Relaxed structures from a DFT study of interstitial O near the interface of amorphous HfO2 on monolayer MoS2

They can include metastable forms and reference structures, such as a clean host or a free molecule. Learned potentials proposed many of the starting structures, and made any amorphous part.

A periodic cell (H8Hf46Mo16O97S32), relaxed in r2SCAN+rVV10:
199
Lattice="12.6898 0 0 0 10.9897 0 0 0 19.6023" pbc="T T T"
O 0.1 4.308 0.12
S 1.573 1.506 1.512
S 4.705 1.515 1.54
S 7.858 1.504 1.478
S 11.082 1.505 1.475
S 9.485 4.228 1.481
S 6.283 4.25 1.522
S 1.577 6.987 1.513
S 7.863 6.984 1.487
S 11.083 6.968 1.452
S 0.003 9.743 1.453
S 3.161 9.755 1.519
S 6.288 9.758 1.53
S 9.483 9.758 1.455
S 0.026 4.253 1.606
S 3.15 4.253 1.569
S 4.698 7.015 1.571
Mo 9.474 0.59 3.011
Mo 12.655 0.571 3.037
Mo 7.892 3.337 3.042
Mo 9.477 6.076 3.016
Mo 7.894 8.826 3.032
Mo 11.084 8.816 2.985
Mo 3.128 0.584 3.094
Mo 6.303 0.592 3.08
Mo 1.585 3.309 3.115
Mo 4.728 3.337 3.113
Mo 11.055 3.319 3.051
Mo 3.137 6.084 3.121
Mo 6.305 6.082 3.081
Mo 12.664 6.112 3.067
Mo 1.566 8.823 3.051
Mo 4.726 8.839 3.105
S 9.507 9.725 4.528
S 1.511 1.456 4.633
S 7.908 1.508 4.602
S 11.038 1.472 4.592
S 6.338 4.252 4.638
S 9.476 4.261 4.599
S 12.64 4.256 4.609
S 7.915 7.005 4.6
S 11.033 7.011 4.564
S 3.122 9.739 4.646
S 6.339 9.746 4.64
S 12.65 9.716 4.567
S 4.721 1.495 4.66
S 3.155 4.251 4.693
S 1.546 7.017 4.652
S 4.74 7.003 4.667
H 8.989 10.084 6.68
H 11.144 7.421 7.049
O 2.432 2.028 7.237
H 8.969 3.393 7.162
O 11.809 10.629 7.248
O 11.997 2.555 7.335
O 9.065 10.781 7.34
H 6.234 5.411 7.406
O 12.045 7.494 7.385
O 6.657 6.28 7.521
Hf 10.656 1.175 7.554
O 1.515 4.744 7.608
O 3.571 6.595 7.608
O 5.255 3.848 7.771
O 4.23 9.77 7.813
O 8.887 2.785 7.916
O 1.827 9.758 7.951
Hf 3.025 0.493 8.323
O 5.092 1.061 8.256
Hf 3.52 4.701 8.259
O 10.937 4.962 8.345
Hf 0.968 2.833 8.351
Hf 12.582 9.272 8.41
O 7.492 8.946 8.469
Hf 0.022 5.796 8.572
Hf 3.177 8.192 8.622
Hf 6.514 2.563 8.652
Hf 5.903 10.178 8.842
O 1.219 7.491 9.051
O 7.422 0.646 9.241
Hf 7.127 7.008 9.25
O 0.954 1.084 9.296
O 10.399 0.688 9.441
O 9.037 6.406 9.423
O 10.625 8.826 9.408
Hf 9.017 10.034 9.404
O 7.396 4.38 9.549
O 2.898 3.176 9.582
Hf 9.53 4.375 9.617
O 5.222 8.057 9.556
O 0.507 4.233 9.904
O 3.622 5.531 10.142
O 3.086 0.16 10.322
O 12.116 6.523 10.446
O 0.364 9.683 10.36
O 5.867 2.511 10.512
O 11.043 3.165 10.588
O 2.98 8.273 10.751
O 8.358 8.513 10.845
O 5.712 10.539 10.775
Hf 10.135 7.331 10.943
O 8.475 2.626 11.004
O 6.416 6.194 11.084
Hf 1.083 0.506 11.2
Hf 0.801 7.913 11.178
Hf 10.229 1.54 11.324
Hf 4.537 6.948 11.289
O 8.793 10.905 11.31
Hf 7.019 1.037 11.428
Hf 2.854 3.975 11.443
O 10.181 5.317 11.383
Hf 6.761 4.135 11.551
Hf 12.123 4.651 11.643
Hf 3.955 10.161 11.857
O 1.429 5.41 11.963
O 1.708 2.285 12.103
O 11.564 8.239 12.131
O 11.963 0.731 12.202
O 4.796 4.213 12.274
O 5.15 8.57 12.491
O 1.99 10.223 12.489
Hf 8.174 9.27 12.763
O 4.464 0.602 13.04
O 6.772 2.413 13.033
O 8.12 4.654 13.023
O 9.202 7.368 12.985
O 1.44 7.864 13.033
O 3.671 6.515 13.109
O 7.057 10.858 13.186
O 9.722 1.664 13.296
O 12.244 3.564 13.381
O 9.872 9.8 13.522
O 12.126 6.13 13.644
O 2.699 4.013 13.697
Hf 1.706 6.047 13.997
Hf 11.094 0.33 14.146
Hf 10.984 7.917 14.064
Hf 1.251 2.58 14.174
O 5.95 5.922 14.172
Hf 8.458 2.997 14.278
Hf 4.928 7.701 14.335
Hf 4.566 4.441 14.435
Hf 7.981 6.264 14.386
O 7.106 8.293 14.389
Hf 1.532 9.436 14.383
Hf 5.815 0.87 14.453
O 12.179 9.565 14.553
O 1.653 0.527 14.674
O 3.487 9.083 14.836
O 4.684 2.476 15.133
O 9.922 6.143 15.126
Hf 11.501 4.754 15.166
O 12.359 1.717 15.336
O 10.109 3.245 15.439
O 0.867 4.55 15.372
O 3.4 5.859 15.443
O 1.294 7.52 15.373
O 7.438 1.775 15.535
O 7.728 4.505 15.504
O 5.632 10.299 15.685
O 10.081 0.512 15.81
O 9.83 8.691 15.879
O 2.15 2.584 16.163
O 11.91 6.549 16.39
O 5.181 7.785 16.357
O 7.771 6.901 16.465
O 5.199 4.477 16.594
Hf 7.014 8.869 16.576
O 1.57 9.652 16.642
Hf 1.193 0.691 16.718
Hf 3.832 9.504 16.848
Hf 11.134 2.054 17.027
Hf 4.134 2.451 17.102
O 11.721 4.059 17.141
Hf 10.09 7.087 17.1
Hf 0.743 7.725 17.236
O 7.989 10.512 17.174
O 3.26 0.51 17.312
Hf 7.116 5.048 17.318
O 11.98 0.066 17.381
Hf 1.091 3.969 17.401
Hf 3.716 5.978 17.429
Hf 10.165 10.159 17.365
Hf 7.661 1.535 17.502
O 1.567 5.94 17.805
O 3.011 7.912 17.812
O 5.717 1.571 17.919
O 11.51 8.434 17.945
O 0.413 2.141 18.003
O 7.761 3.421 18.138
O 3.164 3.995 18.069
O 9.665 1.246 18.201
O 9.091 5.642 18.225
O 8.845 8.478 18.245
O 5.588 9.389 18.154
O 5.59 6.089 18.503
H 9.483 4.841 18.593
H 5.798 10.245 18.556
H 5.745 6.943 18.928
H 8.69 8.252 19.168

A periodic cell (H8Hf46Mo16O97S32, charge -2), relaxed in r2SCAN+rVV10:
199
Lattice="12.6898 0 0 0 10.9897 0 0 0 19.6023" pbc="T T T"
S 1.291 7.078 1.233
S 1.376 1.481 1.53
S 4.523 1.485 1.539
S 7.689 1.481 1.503
S 10.892 1.488 1.528
S 9.305 4.208 1.519
S 12.51 4.198 1.498
S 7.673 6.932 1.534
S 10.861 6.947 1.458
S 2.985 9.721 1.497
S 6.11 9.712 1.538
S 9.274 9.733 1.48
S 12.48 9.77 1.475
S 6.102 4.22 1.558
S 2.954 4.257 1.59
S 4.49 6.948 1.589
Mo 12.533 6.096 2.974
Mo 1.369 8.753 2.987
Mo 10.892 8.799 2.986
Mo 2.944 0.55 3.084
Mo 6.12 0.554 3.083
Mo 9.281 0.561 3.054
Mo 12.47 0.559 3.073
Mo 1.385 3.301 3.111
Mo 4.542 3.294 3.127
Mo 7.714 3.303 3.076
Mo 10.892 3.32 3.08
Mo 6.124 6.048 3.12
Mo 9.284 6.045 3.058
Mo 4.544 8.792 3.097
Mo 7.702 8.787 3.058
Mo 2.953 6.043 3.203
S 10.914 6.974 4.534
S 9.32 9.68 4.547
S 12.486 9.664 4.549
S 1.345 1.447 4.632
S 7.707 1.469 4.63
S 10.857 1.463 4.632
S 9.305 4.231 4.633
S 12.479 4.282 4.606
S 1.343 6.992 4.623
S 7.733 6.978 4.641
S 2.925 9.69 4.615
S 6.139 9.711 4.646
S 4.534 1.442 4.657
S 2.97 4.196 4.712
S 6.148 4.211 4.659
S 4.564 6.987 4.689
H 8.987 10.099 6.643
H 11.42 7.351 6.78
H 8.983 3.327 7.11
O 2.483 1.905 7.222
O 11.947 10.601 7.299
O 9.168 10.739 7.342
O 12.101 2.514 7.37
H 6.302 5.36 7.398
O 12.197 7.417 7.356
Hf 10.764 1.129 7.5
O 1.599 4.66 7.621
O 6.661 6.247 7.568
O 3.656 6.559 7.575
O 5.349 3.793 7.756
O 4.328 9.691 7.838
O 8.934 2.769 7.906
O 1.926 9.657 7.977
Hf 3.618 4.671 8.196
Hf 3.101 0.388 8.315
O 5.163 1.011 8.291
Hf 1.091 2.742 8.351
O 11.059 4.884 8.355
Hf 12.682 9.19 8.41
Hf 0.117 5.744 8.52
O 7.543 8.941 8.453
Hf 6.586 2.523 8.665
Hf 3.292 8.104 8.671
Hf 5.969 10.151 8.888
O 1.338 7.384 9.055
Hf 7.175 7.018 9.25
O 7.508 0.621 9.254
O 1.088 1.012 9.331
O 9.09 6.353 9.35
O 10.473 0.68 9.411
O 10.697 8.794 9.366
Hf 9.105 10.027 9.374
O 3.044 3.12 9.514
O 7.452 4.332 9.564
Hf 9.584 4.311 9.574
O 5.281 8.003 9.614
O 0.76 4.156 10.021
O 3.639 5.527 10.071
O 3.199 10.986 10.307
O 12.153 6.475 10.357
O 0.482 9.563 10.358
O 5.963 2.483 10.548
O 11.153 3.14 10.498
Hf 10.174 7.276 10.848
O 3.052 8.136 10.83
O 8.429 8.502 10.792
O 5.851 10.511 10.832
O 8.604 2.601 10.975
O 6.536 6.187 11.093
Hf 1.188 0.37 11.219
Hf 0.931 7.755 11.166
Hf 10.37 1.526 11.299
Hf 2.727 3.975 11.306
O 10.209 5.267 11.335
O 8.934 10.886 11.311
Hf 7.158 1.034 11.431
Hf 4.603 6.778 11.379
Hf 6.833 4.133 11.557
Hf 12.159 4.628 11.604
O 1.442 5.579 11.93
Hf 4.063 10.084 11.884
O 1.941 2.131 12.043
O 11.637 8.177 12.028
O 12.057 0.643 12.207
O 4.823 4.397 12.176
O 5.246 8.499 12.448
O 2.111 10.138 12.533
Hf 8.256 9.254 12.728
O 9.291 7.351 12.888
O 6.897 2.442 13.04
O 8.205 4.658 13.044
O 4.582 0.528 13.071
O 12.508 3.415 13.082
O 1.352 7.853 13.102
O 3.721 6.555 13.249
O 7.213 10.892 13.202
O 9.868 1.744 13.282
O 2.691 4.042 13.59
O 9.929 9.771 13.594
O 12.116 6.088 13.77
Hf 11.106 7.955 13.899
Hf 1.714 6.039 14.044
Hf 1.33 2.523 14.05
Hf 11.152 0.357 14.19
O 6.021 5.941 14.185
Hf 8.605 3.05 14.319
Hf 5.095 7.776 14.35
O 7.188 8.279 14.266
Hf 5.943 0.925 14.431
Hf 4.574 4.509 14.373
Hf 8.073 6.314 14.378
Hf 1.584 9.361 14.448
O 12.197 9.55 14.614
O 1.658 0.453 14.655
O 3.574 9.098 14.826
O 4.771 2.538 15.034
O 9.998 6.591 15.212
O 12.425 1.757 15.271
O 0.784 4.578 15.348
O 10.32 3.532 15.425
O 7.911 4.568 15.53
O 3.353 5.704 15.511
O 1.324 7.451 15.462
O 7.527 1.871 15.596
Hf 11.497 5.182 15.6
O 5.789 10.386 15.693
O 10.056 0.746 15.759
O 2.237 2.587 16.016
O 9.227 9.087 16.199
O 7.761 6.946 16.395
O 5.3 7.882 16.361
O 5.304 4.521 16.544
Hf 1.231 0.689 16.674
Hf 7.105 9.002 16.724
O 1.621 9.639 16.706
O 11.802 6.873 16.882
Hf 3.898 9.52 16.851
Hf 11.259 2.227 16.968
Hf 4.202 2.437 17.008
O 3.302 0.54 17.222
O 11.99 0.174 17.308
Hf 1.28 3.945 17.265
Hf 7.172 5.135 17.323
Hf 9.8 7.447 17.31
O 11.887 4.181 17.354
Hf 3.834 5.917 17.451
Hf 0.973 7.7 17.483
Hf 10.034 10.516 17.477
Hf 7.662 1.714 17.596
O 7.948 10.686 17.748
O 1.732 5.847 17.809
O 3.139 7.867 17.768
O 5.713 1.614 17.918
O 0.549 2.194 17.947
O 3.275 3.915 18.031
O 9.215 5.606 18.048
O 9.744 1.599 18.139
O 5.494 9.624 18.174
O 7.646 3.545 18.308
O 7.942 8.108 18.448
O 10.619 8.866 18.395
O 5.665 6.108 18.511
H 5.673 10.531 18.472
H 9.627 4.944 18.613
H 5.896 6.931 18.963
H 8.08 8.734 19.17
O 0.578 7.755 19.461

A periodic cell (H8Hf46Mo16O97S32, charge -1, net moment 1 μB), relaxed in r2SCAN+rVV10:
199
Lattice="12.6898 0 0 0 10.9897 0 0 0 19.6023" pbc="T T T"
S 1.171 7.104 1.333
S 1.258 1.503 1.512
S 4.422 1.506 1.509
S 7.591 1.508 1.496
S 10.779 1.514 1.531
S 2.844 4.248 1.53
S 6.008 4.242 1.523
S 9.196 4.235 1.519
S 12.372 4.228 1.49
S 4.418 6.996 1.526
S 7.578 6.96 1.52
S 10.74 6.984 1.455
S 6.01 9.749 1.516
S 2.864 9.76 1.48
S 9.171 9.763 1.481
S 12.36 9.795 1.469
Mo 12.367 6.108 2.99
Mo 1.252 8.833 3.004
Mo 7.589 8.813 3.043
Mo 10.78 8.826 2.995
Mo 2.841 0.586 3.065
Mo 6.012 0.585 3.067
Mo 9.172 0.59 3.056
Mo 12.36 0.583 3.069
Mo 1.262 3.333 3.075
Mo 4.434 3.323 3.082
Mo 7.602 3.331 3.067
Mo 10.783 3.344 3.084
Mo 2.849 6.077 3.094
Mo 6.013 6.074 3.082
Mo 9.178 6.077 3.057
Mo 4.429 8.831 3.059
S 9.195 9.707 4.546
S 1.246 1.489 4.617
S 4.427 1.487 4.632
S 7.591 1.498 4.627
S 10.753 1.487 4.636
S 2.858 4.249 4.646
S 6.022 4.246 4.631
S 9.188 4.259 4.632
S 12.374 4.295 4.604
S 1.248 7.012 4.569
S 4.431 7.007 4.631
S 7.605 7.002 4.623
S 10.784 7.008 4.559
S 2.833 9.735 4.605
S 6.019 9.736 4.624
S 12.363 9.707 4.564
H 8.992 10.095 6.661
H 11.375 7.335 6.885
H 9.027 3.32 7.12
O 2.5 1.877 7.199
O 12.136 2.503 7.344
O 11.982 10.594 7.306
H 6.338 5.348 7.417
O 12.215 7.404 7.359
O 9.208 10.735 7.35
Hf 10.796 1.121 7.525
O 1.639 4.651 7.615
O 6.7 6.239 7.566
O 3.689 6.556 7.571
O 5.382 3.788 7.753
O 4.359 9.684 7.835
O 8.977 2.754 7.911
O 1.958 9.648 7.977
Hf 3.656 4.671 8.209
Hf 3.131 0.38 8.316
O 5.193 1.003 8.287
Hf 1.123 2.731 8.336
O 11.096 4.877 8.357
Hf 0.024 9.179 8.42
Hf 0.157 5.731 8.53
O 7.577 8.935 8.454
Hf 6.616 2.514 8.67
Hf 3.326 8.098 8.674
Hf 6 10.144 8.892
O 1.37 7.378 9.055
O 7.54 0.614 9.258
O 1.117 1.009 9.331
Hf 7.211 7.011 9.253
O 10.513 0.664 9.427
O 9.126 6.345 9.353
O 10.729 8.781 9.369
Hf 9.137 10.017 9.385
O 3.075 3.107 9.506
O 7.488 4.32 9.563
Hf 9.619 4.303 9.578
O 5.315 7.997 9.615
O 0.794 4.149 10.013
O 3.674 5.518 10.076
O 3.227 10.975 10.308
O 12.191 6.466 10.365
O 0.515 9.553 10.364
O 11.189 3.127 10.497
O 5.995 2.476 10.55
O 3.085 8.126 10.836
O 8.463 8.492 10.798
O 5.88 10.505 10.835
Hf 10.21 7.265 10.854
O 8.638 2.594 10.984
O 6.57 6.177 11.092
Hf 1.22 0.362 11.219
Hf 0.967 7.747 11.176
Hf 10.402 1.519 11.311
Hf 2.765 3.959 11.305
O 10.246 5.256 11.339
O 8.967 10.878 11.318
Hf 7.19 1.026 11.435
Hf 4.64 6.772 11.383
Hf 6.871 4.124 11.559
Hf 12.195 4.613 11.6
O 1.479 5.565 11.934
Hf 4.095 10.075 11.885
O 1.976 2.123 12.045
O 11.673 8.167 12.034
O 12.093 0.637 12.216
O 4.858 4.386 12.178
O 5.282 8.491 12.454
O 2.141 10.126 12.535
Hf 8.29 9.246 12.735
O 9.325 7.342 12.897
O 6.93 2.433 13.043
O 8.24 4.65 13.049
O 4.608 0.517 13.077
O 12.543 3.41 13.088
O 1.387 7.838 13.117
O 7.242 10.881 13.204
O 9.905 1.734 13.292
O 3.759 6.543 13.255
O 2.725 4.032 13.592
O 9.964 9.764 13.6
O 12.158 6.086 13.79
Hf 11.139 7.947 13.905
Hf 1.75 6.018 14.043
Hf 1.365 2.513 14.052
Hf 11.19 0.345 14.195
O 6.06 5.934 14.19
Hf 8.64 3.04 14.319
O 7.225 8.275 14.284
Hf 5.974 0.914 14.431
Hf 4.613 4.499 14.37
Hf 8.112 6.305 14.386
Hf 5.13 7.766 14.355
Hf 1.62 9.359 14.448
O 12.234 9.536 14.627
O 1.696 0.442 14.662
O 3.602 9.079 14.837
O 4.808 2.532 15.038
O 10.04 6.586 15.228
O 12.465 1.744 15.281
O 10.36 3.522 15.432
O 0.821 4.567 15.353
O 7.956 4.558 15.537
O 3.388 5.69 15.513
O 1.363 7.432 15.486
O 7.561 1.861 15.595
Hf 11.533 5.171 15.608
O 5.817 10.37 15.692
O 10.098 0.736 15.769
O 2.278 2.575 16.02
O 9.272 9.076 16.207
O 7.801 6.936 16.405
O 5.332 7.862 16.371
O 5.346 4.513 16.549
Hf 1.268 0.68 16.681
Hf 7.144 8.993 16.713
O 1.652 9.627 16.721
O 11.845 6.862 16.916
Hf 3.937 9.513 16.854
Hf 11.297 2.219 16.973
Hf 4.242 2.427 17.009
O 3.338 0.528 17.229
O 12.03 0.169 17.328
Hf 1.324 3.935 17.263
Hf 7.211 5.121 17.326
Hf 9.837 7.439 17.32
O 11.928 4.172 17.363
Hf 3.885 5.911 17.445
Hf 1.023 7.68 17.457
Hf 10.073 10.509 17.482
Hf 7.698 1.704 17.591
O 7.985 10.676 17.746
O 1.779 5.838 17.819
O 3.174 7.862 17.786
O 5.75 1.597 17.924
O 0.595 2.19 17.956
O 3.321 3.91 18.035
O 9.779 1.592 18.146
O 9.253 5.597 18.06
O 5.535 9.619 18.172
O 7.676 3.532 18.319
O 10.655 8.859 18.416
H 5.716 10.536 18.442
O 5.712 6.114 18.519
O 7.976 8.103 18.452
H 9.687 4.915 18.583
H 5.965 6.971 18.889
H 8.116 8.75 19.154
O 0.631 7.652 19.538

A periodic cell (H8Hf46Mo16O97S32), relaxed in r2SCAN+rVV10:
199
Lattice="12.6898 0 0 0 10.9897 0 0 0 19.6023" pbc="T T T"
O 0.845 7.434 0.065
S 1.046 1.629 1.503
S 4.229 1.63 1.477
S 7.406 1.635 1.497
S 10.576 1.645 1.544
S 2.628 4.357 1.477
S 5.822 4.36 1.494
S 8.996 4.36 1.536
S 12.14 4.358 1.504
S 4.238 7.135 1.463
S 7.39 7.086 1.511
S 10.542 7.101 1.475
S 1.003 7.205 1.548
S 2.644 9.897 1.472
S 5.811 9.885 1.495
S 8.983 9.888 1.482
S 12.159 9.904 1.469
Mo 2.648 0.724 3.048
Mo 5.813 0.717 3.049
Mo 4.226 3.456 3.037
Mo 2.658 6.209 2.996
Mo 5.801 6.204 3.046
Mo 12.123 6.202 3.04
Mo 7.382 8.939 3.026
Mo 10.579 8.945 3.008
Mo 1.054 9.013 3.046
Mo 4.224 8.964 3.032
Mo 8.975 0.715 3.065
Mo 12.159 0.706 3.071
Mo 1.05 3.461 3.06
Mo 7.396 3.457 3.069
Mo 10.579 3.465 3.107
Mo 8.973 6.205 3.071
S 1.07 7.132 4.548
S 8.974 9.828 4.541
S 1.062 1.623 4.61
S 4.233 1.635 4.603
S 7.384 1.622 4.629
S 2.655 4.391 4.588
S 5.795 4.382 4.605
S 8.971 4.383 4.648
S 12.176 4.393 4.636
S 4.213 7.134 4.581
S 7.374 7.13 4.61
S 10.559 7.139 4.6
S 12.143 9.849 4.585
S 2.66 9.89 4.61
S 5.81 9.864 4.601
S 10.561 1.602 4.652
H 8.983 10.071 6.685
H 11.346 7.292 7.009
H 9.092 3.284 7.131
O 2.533 1.813 7.171
O 12.187 2.47 7.327
O 12.058 10.571 7.325
H 6.407 5.306 7.424
O 12.242 7.363 7.365
O 9.293 10.684 7.359
Hf 10.852 1.087 7.55
O 1.704 4.611 7.606
O 6.78 6.196 7.554
O 3.755 6.518 7.559
O 5.442 3.75 7.742
O 4.417 9.644 7.828
O 9.043 2.708 7.914
O 2.017 9.603 7.975
Hf 3.72 4.636 8.214
Hf 3.185 0.338 8.312
O 5.249 0.964 8.277
Hf 1.178 2.689 8.32
O 11.155 4.84 8.354
Hf 0.082 9.138 8.431
Hf 0.22 5.689 8.534
O 7.639 8.901 8.451
Hf 6.672 2.473 8.669
Hf 3.387 8.057 8.67
Hf 6.057 10.106 8.892
O 1.43 7.337 9.048
Hf 7.276 6.972 9.249
O 7.598 0.575 9.255
O 1.174 0.976 9.329
O 10.576 0.62 9.442
O 9.19 6.308 9.355
O 10.789 8.74 9.375
Hf 9.197 9.974 9.397
O 3.133 3.062 9.491
O 7.55 4.279 9.557
Hf 9.679 4.266 9.579
O 5.378 7.958 9.609
O 0.854 4.109 10.002
O 3.736 5.477 10.075
O 3.285 10.933 10.304
O 12.255 6.425 10.368
O 0.578 9.512 10.368
O 6.054 2.438 10.548
O 11.25 3.084 10.491
O 3.148 8.085 10.832
O 8.523 8.451 10.803
O 5.938 10.468 10.833
Hf 10.273 7.224 10.86
O 8.698 2.559 10.99
O 6.634 6.136 11.086
Hf 1.279 0.325 11.216
Hf 1.033 7.705 11.179
Hf 10.461 1.483 11.32
Hf 2.832 3.913 11.299
O 10.309 5.214 11.341
O 9.024 10.841 11.324
Hf 7.248 0.988 11.436
Hf 4.706 6.735 11.379
Hf 6.937 4.085 11.557
Hf 12.258 4.566 11.591
O 1.542 5.519 11.931
Hf 4.157 10.035 11.882
O 2.037 2.085 12.041
O 11.739 8.123 12.038
O 12.156 0.6 12.221
O 4.922 4.342 12.174
O 5.348 8.451 12.454
O 2.201 10.086 12.532
Hf 8.35 9.208 12.74
O 9.387 7.302 12.905
O 6.99 2.395 13.044
O 4.665 0.478 13.076
O 12.605 3.374 13.089
O 8.303 4.612 13.054
O 1.458 7.793 13.123
O 3.826 6.499 13.247
O 7.299 10.841 13.204
O 9.968 1.695 13.3
O 2.79 3.992 13.588
O 10.027 9.727 13.602
O 12.231 6.057 13.809
Hf 11.199 7.91 13.908
Hf 1.428 2.474 14.048
Hf 1.815 5.967 14.032
Hf 11.254 0.304 14.196
O 6.129 5.893 14.189
Hf 8.704 3.003 14.318
O 7.291 8.24 14.3
Hf 6.031 0.875 14.428
Hf 4.681 4.456 14.358
Hf 8.179 6.264 14.393
Hf 5.192 7.721 14.352
Hf 1.686 9.33 14.439
O 12.301 9.494 14.632
O 1.765 0.404 14.659
O 3.66 9.03 14.839
O 4.875 2.496 15.041
O 10.113 6.551 15.243
O 12.534 1.703 15.286
O 10.429 3.485 15.436
O 0.888 4.523 15.351
O 8.027 4.518 15.547
O 3.457 5.652 15.503
O 1.426 7.39 15.497
O 7.622 1.821 15.59
Hf 11.599 5.132 15.616
O 5.873 10.327 15.691
O 10.167 0.699 15.773
O 2.35 2.534 16.019
O 9.351 9.035 16.21
O 7.87 6.896 16.413
O 5.396 7.813 16.37
O 5.415 4.477 16.555
Hf 1.335 0.642 16.68
Hf 7.214 8.95 16.696
O 1.716 9.587 16.722
Hf 4.01 9.48 16.847
Hf 11.364 2.179 16.972
Hf 4.311 2.389 17.012
O 11.918 6.823 16.956
O 3.405 0.488 17.231
O 12.098 0.131 17.337
Hf 1.398 3.891 17.256
Hf 7.276 5.081 17.33
Hf 9.905 7.401 17.329
O 12 4.131 17.37
Hf 3.962 5.877 17.431
Hf 1.108 7.632 17.42
Hf 10.141 10.472 17.482
Hf 7.762 1.665 17.581
O 8.05 10.638 17.736
O 1.856 5.8 17.791
O 3.241 7.83 17.787
O 5.816 1.551 17.928
O 0.668 2.15 17.959
O 3.393 3.874 18.044
O 9.842 1.552 18.148
O 9.322 5.558 18.071
O 5.614 9.569 18.167
O 7.732 3.491 18.328
O 10.718 8.826 18.44
H 5.799 10.49 18.421
H 9.784 4.856 18.539
O 5.776 6.098 18.528
O 8.05 8.068 18.451
H 6.041 6.98 18.829
H 8.191 8.737 19.131
